First-principles data

PdGa/diamond(001) interface; DFT (r2SCAN); interface energy 4.16 J m-2
Ti₅Si₃/N-terminated diamond(111) interface; DFT (r2SCAN); interface energy 5.06 J m-2
LaIr₅/AlAs(001) interface; DFT (r2SCAN); interface energy -0.12 J m-2
Gd₅Si₃/Si(001) interface; DFT (r2SCAN); interface energy 0.41 J m-2